DFT results

Calculations on a Si dangling bond with three Si back-bonds near the SiO₂/Si₀.₇₅Ge₀.₂₅(001) interface, the Si₀.₇₅Ge₀.₂₅ strained to Si (0.8 Å into the Si0.75Ge0.25 from interface 2, total charge 0, reaction: Si• + H2 → Si-H + H) with r²SCAN+rVV10 (remark: one path at one site in one model; the released atom ends up bonded, not free; an end point may not be fully relaxed; the same calculation in HSE06 missed its lab check) yield a ΔE_IS vs. DB⁰ + H₂(g) of 0.16 eV, a transition-state energy relative to the isolated neutral dangling bond and gas-phase H₂ of 1.23 eV and a reaction energy at infinite separation of reactants and products of 1.26 eV. Calculations on trisilylamine adsorbed on bare α-Al2O3(0001) (molecularly adsorbed at 0.73 per nm²) with HSE06-D3//r²SCAN+rVV10 (remark: not checked against measurements; at best metastable, as a reacted form is lower in r2SCAN+rVV10) yield an energy of adsorption, negative when adsorption is favorable of -2.33 eV.